Computed values

| Crystal | Space group | System | Functional | Remark | Result |
|---|---|---|---|---|---|
| Ge₂SiC | P-6m2, #187 | external pressure of 6 GPa | rev-vdW-DF2 | - | change in volume -18.67 % |
| AcBr3 | P63/m | - | rev-vdW-DF2 | doubtful | hole mass (harmonic mean over directions) 0.959 m_e |
| InGaN₂ | P3m1, #156 | P3m1-ordered, unlike-pair fraction 38% | PET-OMat-S (machine-learned potential) | - | energy relative to the P3m1 order with 25% unlike pairs -0.278 meV/atom |
| LiBiBr4 | - | sheet | GGA-PBEsol | - | mean electron mass 0.37 electron masses |
| TaV2N3 | P-6m2 | on the lattice of TaNb2N3 | DFT-LDA | doubtful | density of states within about 0.2 eV of the Fermi level 0.142 states/eV per atom |
| Sr₂BiNbO₆ | I4/m, #87 | - | MACE-MPA-0 (machine-learned potential) | - | volume 15 Å³ per atom |
| MoIr9 | P-6m2 | - | PET-OMat-S (machine-learned potential) | - | shear modulus (Hill average) 131.6 GPa; Young's modulus (Hill average) 347.2 GPa; elastic constant C11 550.3 GPa; elastic constant C12 206.9 GPa; elastic constant C13 200.7 GPa; elastic constant C33 570.5 GPa |
| NaMgPt4 | P-6 | - | SevenNet-0 (machine-learned potential) | - | elastic constant C44 20.86 GPa; Poisson's ratio (Hill average) 0.396; longitudinal speed of sound in a polycrystal 3.538 km/s; transverse speed of sound in a polycrystal 1.467 km/s; elastic Debye temperature 195.6 K |
| Ta2NbC3 | Amm2 | - | GGA-PBE | - | density of states within about 0.2 eV of the Fermi level 0.792 states/eV per atom |
| ScGaAl₂N₄ | Pm, #6 | - | DFT-LDA | - | volume 11 Å³ per atom |
| WMo₂ReSe₈ | Pmm2, #25 | - | GFN1-xTB (tight binding) | doubtful: it relaxed to a cell whose proportions differ from the given one's by over 8% | bulk modulus 45 GPa |
| Zr3TiO8 | Amm2 | -1.5% uniaxial strain along [100], other dimensions held | SCAN | - | theoretical smallest direct gap 3.221 eV |
| GaAl₃N₄ | Cm, #8 | +0.5% biaxial strain parallel to (001) | PBE+D3 | - | mean electron mass 0.31 electron masses |
| Ti₃Se₄ | C2/m, #12 | - | PET-OMat-S (machine-learned potential) | - | volume 20 Å³ per atom |
| pyrite-type CdSe₂ | Pa-3, #205 | - | GGA-PBEsol | - | energy of formation -0.3 eV per atom |
| In5ScN6 | P31m | - | DFT-LDA | - | hole mass (harmonic mean over directions) 0.388 m_e |